Q: What does TASK give for a substitutional nitrogen impurity at the carbon site (next to 3 Si and 1 Ta) in TaTi2SiC4 (P3m1, No. 156) (1 out of 16)?
A: The N(E) within ~0.4 eV of EF is 0.183 states/eV per atom.

Q: What does r²SCAN+D3(BJ)-ATM give for the (11-20) surface of NaLiCuF6 (P312, No. 149) (d_slab = 7.5 Å) (remark: doubtful: it includes the strain energy of another functional's geometry)?
A: The surface energy σ is 0.58 J m⁻².

Task: estimate the r²SCAN+SOC result for W4MoC5 (P-6m2, No. 187).
Answer: N(E) within ~0.4 eV of EF 0.158 states/eV per atom

Task: estimate the HISS result for a substitutional yttrium impurity at the scandium site (site 1 of 3) in Sc5SiS5 (C2/m, No. 12) (1 out of 20).
Answer: N(E) within ~0.4 eV of EF 0.179 states/eV per atom

Q: What does EAM (force field) give for AuAg3 (C2/m)?
A: The atomic volume is 16.9 Å³/atom.

Task: estimate the r²SCAN+SOC result for the (101) surface of Pd5Zn4Al (P4/mmm, No. 123) (d_slab = 9.0 Å) (remark: doubtful: it includes the strain energy of another functional's geometry).
Answer: surface energy σ 1.69 J m⁻²

Task: estimate the TPSS result for a sheet of SnTeS4 (Pmn21) (4 layers) (remark: doubtful).
Answer: electron effective mass 0.44 m0

Task: estimate the PBEsol result for magnesium bismuthide (Mg3Bi2) (R-3c, No. 167).
Answer: atomic volume 28.0 Å³/atom

Q: What does TM give for BaGa2Ge2 (P-3m1)?
A: The N(E) within ~0.2 eV of EF is 0.231 states/eV per atom.

Q: What does r²SCAN give for a substitutional chlorine impurity at the tellurium site (site 3 of 4) in Cd5ZnTe6 (R3, No. 146) (1 out of 12)?
A: The ΔE_sub is 0.58 eV.

Q: What does r²SCAN+D3(BJ)-ATM give for the (001) surface of BaPt4In6 (I-42m) (10.0 Å film) (remark: doubtful: it includes the strain energy of another functional's geometry)?
A: The surface energy σ is 1.20 J m⁻².

Task: estimate the r²SCAN result for a substitutional manganese impurity at the lithium site (6-fold site) in Li4HgP2 (R-3m, No. 166) (1 out of 16).
Answer: total spin moment per cell 4 μ_B and maximum site-projected spin moment 4.004 μ_B

Task: estimate the HSE06 result for the (10-10) surface of Ti6SnSb2 (P-62m, No. 189) (d_slab = 12.4 Å) (remark: doubtful: it includes the strain energy of another functional's geometry).
Answer: surface energy σ 1.71 J m⁻²

Q: What does r²SCAN give for the (010) surface of ZrTiN2 (C2/m) (4.7 Å film)?
A: The WF is 3.02 eV.

Q: What does HSE06 give for the (110) surface of RbK2H2F (I4/mmm, No. 139) (d_slab = 8.4 Å)?
A: The film thickness t from the outermost nuclear positions is 5.714 Å and the smallest interatomic separation is 2.771 Å.

Task: estimate the rVV10 result for Ni substituting for Mo in 2H-MoSe2 (P63/mmc) (1 in 8).
Answer: calculated gap between the highest occupied and lowest unoccupied levels 0.000 eV

Task: estimate the r²SCAN result for Ga2Al2P3Sb (P3m1, No. 156).
Answer: lattice parameter a 3.971 Å and c-axis length 13.12 Å

Q: What does r²SCAN give for MgTi4Rh5 (P4/mmm, No. 123)?
A: The ΔEf is -0.81 eV per atom.

Q: What does r²SCAN+D3(BJ) give for a substitutional strontium impurity at the potassium site (site 2 of 2) in K2InBiCl6 (R3, No. 146) (1 out of 8)?
A: The ΔE_sub is -0.36 eV.

Q: What does HSE06 give for KNa7O4 (Imm2, No. 44)?
A: The calculated energy band gap is 2.33 eV.

Task: estimate the r²SCAN result for a substitutional vanadium impurity at the gold site in A15 Ta3Au (1 out of 8).
Answer: N(E) within ~0.4 eV of EF 0.967 states/eV per atom

Task: estimate the PBEsol result for the (11-20) surface of OsTlO3 (R-3, No. 148) (d_slab = 8.2 Å).
Answer: average nearest-neighbor distance 2.000 Å, film thickness t from the outermost nuclear positions 8.815 Å and smallest interatomic separation 1.699 Å

Q: What does PBEsol give for a slab cut parallel to the (110) plane of SrCaPtAu (approx. thickness 8 Å, Pd instead of the outermost Au)?
A: The average nearest-neighbor distance is 2.999 Å, the vertical height h between the lowest and highest atoms is 5.488 Å and the substituent–host nearest-neighbor distance in the film is 2.895 Å.

Task: estimate the LDA result for PuAs (Fm-3m).
Answer: atomic volume 23.2 Å³/atom